Simulation summary

r2SCAN+rVV10 predicts that Tb-doped monoclinic Hf$_{0.5}$Zr$_{0.5}$O$_2$ (P21/c) with Tb on 18.8% of cation sites and charge-compensating vacancies on 4.69% of O sites (zero stress, one Hf$_{13}$Zr$_{13}$Tb$_6$O$_{61}$ special quasirandom structure (SQS)) has a mean static dielectric constant at fixed strain of 17.8, a smallest principal value of ε$_r$^S (static) of 15.7, an ε$_2$^S (static, ε$_1$^S ≤ ε$_2$^S ≤ ε$_3$^S, principal values) of 18.4 and a largest principal static relative permittivity ε^S of 19.3. ωB97M-V//ωB97X-D3(BJ) gives the gas-phase ligand exchange MoO2(acac)2 + BCl3 → MoO2(acac)Cl + BCl2OC(CH3)(CHC(CH3)(O)) (acac: acetylacetonate) (remark: not checked against measurements) a reaction enthalpy ΔH$_r$ (298 K) of -80.8 kJ mol⁻¹, a reaction free energy ΔG at 100 °C and 1 bar of -87.0 kJ mol⁻¹, a reaction free energy ΔG at 200 °C and 1 bar of -88.7 kJ mol⁻¹, a reaction free energy ΔG at 300 °C and 1 bar of -90.3 kJ mol⁻¹ and a reaction free energy ΔG at 400 °C and 1 bar of -91.9 kJ mol⁻¹. DFT (r2SCAN) gives an O atom (bonded to 3 In and 1 Zn; 3.03 Å from the defect) at an O vacancy with one H 4.6 Å away (charge -1; as H on metal; the missing O was bonded to 3 In and 1 Zn; the metals nearest to the vacant site are In at 1.7 Å, In at 2.3 Å, In at 2.5 Å, In at 2.5 Å and Zn at 3.5 Å) in amorphous indium-zinc oxide (1:1 In:Zn) (remark: not checked against measurements; a learned potential made the glass; it may ionize in a larger cell; metals trap two of the electrons, and in HSE06 such forms are almost never as stable as charge +1; without the cell's charged background, about 0.2 eV higher per unit of positive charge; with the core hole its sign may differ) an initial-state O 1s binding energy relative to the average for oxygen in the defect-free film of -0.29 eV and an initial-state ΔBE(O 1s) vs. the same atom without the defect of -0.60 eV. PBEsol ΔSCF on r2SCAN+rVV10 geometries gives a C atom (bonded to 2 H and 2 C) of intact adsorbed Si(nPr)(OMe)3 on Ru(0001)-(2×2) with 0.25 ML of O in hcp sites (at a coverage of 0.57/nm²) (remark: not checked against measurements) a core-level C 1s binding-energy shift (relative to C bonded to 2 H and 2 C in gaseous Si(nPr)(OMe)3, after adding the adsorbate-free surface's work function) of -0.76 eV. r2SCAN+rVV10 with HSE06 band edges gives the point defect Nb$_\text{Mg}$ in ordered Mg$_{0.5}$Zn$_{0.5}$Se in #115 (alloy with ordered site occupancies) (remark: less sure for a partly filled d or f shell; the host's gap may be too narrow) a (2+/+) CTL above the VBM of 0.90 eV, a (2+/+) CTL below the CBM of 2.04 eV, a (+/0) CTL above the VBM of 2.54 eV and a (+/0) CTL below the CBM of 0.40 eV. r2SCAN-D4/SMD//B3LYP-D4 gives aqueous-phase Si–O bond scission in the SiO$_2$ cluster model Si(OH)F$_2$-OSi(OH)$_3$ by HO$_2$⁻ without O–O cleavage in the anion (3 extra explicit H2O, [etchant] = 1 M, associative pathway) (remark: this method missed its lab check) a G(reactant complex) − G(separated reactants) at 25 °C of -52.5 kJ mol⁻¹, an activation free energy ΔG‡ from the isolated reactants to TS1 at 25 °C (H transfer with formation of the Si-O bond) of -21.6 kJ mol⁻¹, a free energy of intermediate 1 (adduct) at 25 °C with respect to the separated reactants of -48.2 kJ mol⁻¹, a free energy of the second transition state (formation of the Si–O bond) relative to the isolated reactants at 25 °C of -5.4 kJ mol⁻¹, a ΔG(separated reactants → adduct Int2) at 25 °C of -15.0 kJ mol⁻¹ and a ΔG(separated reactants → TS3) at 25 °C with 3 H transfers in TS3 of 2.5 kJ mol⁻¹. r2SCAN with HSE06 band edges gives the point defect Mn$_\text{i}$ in HfO$_2$ in #29 (remark: a lower state may be missing) a zero-phonon line for electron capture in charge state +3 of 3.52 eV, a lattice relaxation energy for electron capture by the +3 charge state of 1.01 eV, a mean phonon energy of the q → q − 1 electron-capture transition with q = +3 of 61 meV, a lower-bound Huang-Rhys factor for capture of an electron by the defect with charge +3 of 16.6, a classical barrier for nonradiative electron capture in the +3 charge state of 1.56 eV and a photoluminescence linewidth at 300 K for recombination of a conduction-band electron with the defect in charge state +3 of 0.64 eV. r2SCAN-D4/SMD//B3LYP-D4 gives the attack of aqueous HF on Ge(GeH$_3$)(SiH$_3$)$_2$–H (molecular model of SiGe) with Ge–H bond rupture (adduct-free direct pathway, 1 M etchant, 3 added explicit waters) (remark: this method missed its lab check; ωB97M-V's barriers for Ge and SiGe are far above those from measured etch rates) an overall free-energy barrier ΔG‡ (25 °C, largest climb from the reactants or any earlier minimum) of 135.5 kJ mol⁻¹ and a log₁₀(k$_{TST}$/s⁻¹) per bond (25 °C, [etchant] = 1 M) of -10.9.